Compound, System, Method, Remark, Result
(101) face of α-cristobalite (SiO2) bearing 4.9 OCH3 groups per square nanometer, "reaction Mo(CO)6 → Mo(CO)5* + CO, 1.63 nm² cell, gas at 10 Pa", transition-state theory on optB88-vdW//r2SCAN+rVV10, "r2SCAN+rVV10 missed its lab check on sticking probabilities; a lower, reacted state exists", "log₁₀ of the net reaction rate per surface site (s⁻¹) at 150 °C, side reactions ignored -9.4; log₁₀ of the net reaction rate per surface site (s⁻¹) at 250 °C, side reactions ignored -7.6; log₁₀ of the net reaction rate per surface site (s⁻¹) at 350 °C, side reactions ignored -6.4; log₁₀ of the net reaction rate per surface site (s⁻¹) at 450 °C, side reactions ignored -5.6"
amorphous HfO2 surface bearing 6.7 OH groups per nm², "Si3H8 adsorbed, 1.19 nm² cell, gas at 10 Pa", transition-state theory on optB88-vdW//r2SCAN+rVV10, not checked against measurements; one patch of a glass that a learned potential made, "log₁₀ of the equilibrium fractional surface coverage of the undissociated molecule at 250 °C, reactions excluded -5.2"
clean Ru(0001), "reaction [C2H5S]* + Hf(NMe2)4 → NMe2* + [C2H5S]Hf(NMe2)3 (Hf(NMe2)4 = tetrakis(dimethylamido)hafnium) at a full inhibitor layer of diethyl disulfide (bound by Et2S2 → 2 C2H5S*; 2.5 per nm²), 1.57 nm² cell, gas at 10 Pa", transition-state theory on rev-vdW-DF2//r2SCAN+rVV10, "not checked against measurements; from a constrained structure, not a true saddle; the separated products may be too high; with estimated vibrations", "log₁₀ of the net reaction rate per surface site (s⁻¹) at 150 °C, side reactions ignored -23.0; log₁₀ of the net reaction rate per surface site (s⁻¹) at 250 °C, side reactions ignored -19.9; log₁₀ of the net reaction rate per surface site (s⁻¹) at 350 °C, side reactions ignored -17.8"
bare Cu(111), "reaction C8H18O3P* → C8H17* + HO3P* at a full inhibitor layer of octylphosphonic acid (bound by OctPO3H2 → PC8H18O3* + ½ H2; 5.4 per nm²), 1.48 nm² cell", transition-state theory on rev-vdW-DF2//r2SCAN+rVV10, r2SCAN+rVV10 missed its lab check on layers' densities and losses; a higher saddle may lie on the way; a surface atom is also pulled from its site; an unconfirmed saddle; other bonds change too; with estimated vibrations, log10 k_fwd (k_fwd in s⁻¹) at 250 °C -11.1
bare TiN(100), "reaction Ru(tmm)(CO)3 → Ru(tmm)(CO)2* + CO* (Ru(tmm)(CO)3 = tricarbonyl(trimethylenemethane)ruthenium) at a full inhibitor layer of 1,3-diisopropylimidazol-2-ylidene (bound by IiPr → C9H15N2* + ½ H2; 1.7 per nm²), 1.78 nm² cell", optB88-vdW//r2SCAN+rVV10, not checked against measurements; its electronic state is in doubt, E(adsorbed products) − E(separated reactants) -0.20 eV
w-CoO(0001) with a bridging OH density of 5.7 × 10¹⁴ cm⁻² (Co native oxide model), "reaction [C4H9O3P]H* + MoO2Cl2 → [C4H9O3P]MoOCl2(OH)* at a full inhibitor layer of butylphosphonic acid (bound by BuPO3H2 → PC4H10O3* + H*; 2.8 per nm²), 1.40 nm² cell, gas at 10 Pa", transition-state theory on HSE06-D3(BJ)//r2SCAN+rVV10, not checked against measurements; with estimated vibrations, "log k (base 10, k in s⁻¹) for the surface reaction from the adsorbed state at 400 °C 10.1"
amorphous Al2O3 surface bearing 7.2 OH groups per nm², "reaction O-H* + MoO2(acac)2 → O-MoO2(acac)* + Hacac (MoO2(acac)2 = bis(acetylacetonato)dioxomolybdenum) at a full inhibitor layer of bis(dimethylamino)dimethylsilane (bound by SiMe2(NMe2)2 + H* → SiC4H12N* + C2H7N; 1.8 per nm²), 1.11 nm² cell, gas at 10 Pa", transition-state theory on r2SCAN+rVV10, not checked against measurements; a higher saddle may lie on the way; an unconfirmed saddle; one patch of a glass that a learned potential made; the slab has a lower form; with estimated vibrations, common logarithm of the rate coefficient for the reverse process (per second) at 250 °C -1.0; log10 γ (γ = reaction probability per collision) at 250 °C -9.7
β-Si3N4(0001) with 6.0 OH and 6.0 NH per nm², "reaction O-H* + Si(nPr)(OMe)3 → O-Si(nPr)(OMe)2* + MeOH (Si(nPr)(OMe)3 = trimethoxy(propyl)silane), 1.50 nm² cell", HSE06-D3(BJ)//r2SCAN+rVV10, r2SCAN+rVV10 missed its lab check on barriers; a lower path may exist; the slab has a lower form, "energy barrier with respect to the adsorbed state 1.21 eV; transition-state level, with the zero of energy at the separated reactants 0.17 eV"
clean W(110), "WF6 adsorbed on a full inhibitor layer of aniline (bound by aniline → C6H6N* + ½ H2; 2.7 per nm²), 1.48 nm² cell", r2SCAN+rVV10, "the adsorbed precursor is ionized, so this holds only at about one per cell", closest approach of the molecule's F to any inhibitor H atom 2.18 Å; z-position of the precursor W relative to the top heavy atom of the undisturbed layer 0.8 Å; net Bader charge of the adsorbed molecule -0.70 e
clean Mo(110), "reaction Ta(NtBu)(NMe2)3 → C10H26N4Ta* + H* (by C-H scission; Ta(NtBu)(NMe2)3 = (tert-butylimido)tris(dimethylamido)tantalum) at a full inhibitor layer of aniline (bound by aniline → C6H6N* + ½ H2; 2.6 per nm²), 1.54 nm² cell", r2SCAN+rVV10, not checked against measurements; other bonds change too, E(adsorbed products) − E(separated reactants) -0.89 eV
amorphous MoO3 with 4.1 OH per nm² (a model of molybdenum's native oxide), "reaction Ru(EtCp)2 → C14H17Ru* + H* (by C-H scission; Ru(EtCp)2 = bis(ethylcyclopentadienyl)ruthenium) at a full inhibitor layer of pyridine (bound by pyridine → C5H4N* + H*; 2.0 per nm²), less one molecule per cell,, 1.46 nm² cell", rev-vdW-DF2//r2SCAN+rVV10, not checked against measurements; one patch of a glass that a learned potential made, E(adsorbed products) − E(separated reactants) 0.74 eV